compound & symmetry & case & functional & remark & result \\
\hline
MgIr$_2$Sn$_2$ & - & slab cut parallel to the (10$\bar{1}$0) plane, about 12 Å thick (on the ordered crystal's own axes) & PBEsol & - & cell parameter a 4.461 Å; b-axis lattice constant 5.408 Å; average distance from each atom to its closest neighbor 2.637 Å; out-of-plane distance between the outermost atoms 10.29 Å \\
FePtCu & Imm2 & (100) surface, 6.7 Å film & AM05 & doubtful: it includes the strain energy of another functional's geometry & surface formation energy 2.57 J/m2 \\
Sn$_2$SiGe$_2$ (110) surface & #12 & 9.7 Å film & vdW-DF-cx & - & work function φ 4.38 eV \\
SrAu$_2$SnSe$_3$S & #1 & - & r2SCAN & - & conduction-band effective mass 0.44 m0 \\
Cu$_2$ZnHg$_3$B$_2$Se$_8$ & #5 & - & r2SCAN & - & energy relative to the composition-weighted average of CuHg$_2$BSe$_4$ and CuZn$_2$BSe$_4$ in their I$\bar{4}$ forms -1.267 meV atom⁻¹ \\
Ti2IrCo2PtAl2 & P-4m2 & - & PBEsol & - & cell parameter a 4.218 Å; c-axis length 6.026 Å \\
Ta6Nb6PdPt3 & R3 & - & r2SCAN & - & theoretical band-gap energy 0.00 eV \\
WMo9Ge6 & C2 & Pb substituting for Mo (6-fold site), 1 in 18 & r²SCAN+rVV10+SOC & - & DOS near E$_F$ (about ±0.4 eV) 0.709 states/eV per atom \\
SrHfPd$_2$ (110) surface & #123 & 7.2 Å film & MACE-MPA-0 (machine-learned potential) & - & surface formation energy 0.76 J/m2 \\
Ti$_2$SnO$_6$ & #162 & $\mathrm{In_{Ti}}$ center, 1 in 6 & r2SCAN & - & net spin magnetization integrated over the cell 1 μB; max. atomic spin moment m$_s$ 0.087 μB \\
Ni2AgIn2 & P-3m1 & (10-10) surface, 11.2 Å film & PBEsol & - & work function φ 4.40 eV \\
Au$_2$In$_2$Bi (100) surface & #36 & 6.4 Å film & HSE06 & doubtful & DOS near E$_F$ (about ±0.2 eV) 0.244 states/eV per atom \\
Ge$_3$C$_2$ & #44 & $\mathrm{H_{i}}^{×}$ center, 30-atom cell, Ge-rich & LDA & doubtful: it includes the strain energy of another functional's geometry & E$_f$ 0.99 eV \\
ZrTaCr2O8 & Cmmm & S substituting for O (next to 2 Cr and 1 Ta), 1 in 16 & PBEsol & doubtful: it relaxed to a cell whose proportions differ from the given one's by over 8% & DOS near E$_F$ (about ±0.4 eV) 0.258 states/eV per atom; electron spin polarization in an energy window around E$_F$ 99.93 %; net spin magnetization integrated over the cell 10 μB; max. atomic spin moment m$_s$ 2.216 μB \\
Sc$_8$Te$_9$Se$_3$ & #6 & - & r2SCAN & - & volume 25.6 Å³/atom \\
Ta$_2$PdS$_6$ & #12 & $\mathrm{Ir_{Ta}}$ center, 1 in 6 & HISS & doubtful: the average over energy may be far from the value at the Fermi level itself, and can even change the other way & DOS near E$_F$ (about ±0.4 eV) 0.010 states/eV per atom \\
Ag$_2$Cu$_7$ & #162 & $\mathrm{V_{Cu}}^{×}$ center (next to 6 Ag and 6 Cu), 27-atom cell & HSE06 & - & DOS near E$_F$ (about ±0.4 eV) 0.236 states/eV per atom \\
MgY2 & Cmcm & - & PBEsol & - & theoretical band-gap energy 0.00 eV \\
rhombohedral Bi$_2$ScLaO$_6$ & No. 146 & - & HSE12 & - & theoretical largest gap near E$_F$ 4.670 eV; theoretical energy gap between occupied and unoccupied states 4.670 eV \\
CsK$_2$InCl$_6$ & #146 & $\mathrm{K_{Cs}}^{×}$ center, 40-atom cell & HSE06 & - & theoretical largest gap near E$_F$ 5.090 eV; theoretical energy gap between occupied and unoccupied states 5.090 eV \\
NbRu$_2$RhAl$_2$ (110) surface & #99 & 8.6 Å film & MACE-MPA-0 (machine-learned potential) & - & surface formation energy 2.05 J/m2 \\
CaRhBi (010) surface & #62 & 4.7 Å film & rev-vdW-DF2 & - & work function φ 3.28 eV \\
CoNiMn$_2$ & #123 & - & r2SCAN & - & volume 12.0 Å³/atom \\
Y$_3$FeAg (010) surface & #11 & 7.6 Å film & PBEsol & - & surface formation energy 1.08 J/m2 \\